DFT results

Task: estimate the ωB97M-V without VV10//ωB97X-D3(BJ) result for gaseous Ti(NEtMe)2 (name: bis(ethylmethylamido)titanium) (remark: not checked against measurements).
Answer: mean static electronic polarisability 23.1 Å³

Q: What does LAK on r2SCAN geometries give for an O atom (neighbours Ga at 1.81 Å (which has 4 O), Zn at 1.97 Å (5 O), In at 2.05 Å (4 O); 3.57 Å from the defect) at an O vacancy holding one H (charge 0; as H on metal; the missing O was bonded to 2 In, 1 Ga and 1 Zn; nearest metals In at 1.6 Å, Ga at 2.3 Å, Zn at 2.3 Å, In at 2.4 Å and Ga at 3.4 Å) in InGaZnO4 (amorphous, quench rate = 3 K/ps) (remark: a learned potential made the glass; it may ionize in a larger cell; this form is never the stable one in HSE06)?
A: The integrated s spin density within the atom's PAW sphere is 0.006 electrons and the l = 1 projected spin population in the atom's PAW augmentation sphere is 0.061 electrons.